Compound & Case & Method & Remark & Isotropic C1̄3 HFC of the atom with the most spin, q = -1 [MHz] \\
\hline
interstitial C near the interface of SiO2 on the polar faces of 4H-SiC & 0.6 Å into the amorphous SiO2 from interface 2, the C face, (000-1), of 4H-SiC against SiO2, bonded to 1 C + 2 O at charge +2, bonded to 1 C + 1 H + 1 O + 1 Si at charge -2 & HSE06 & one site in one model; this method missed its lab check & 33.0 \\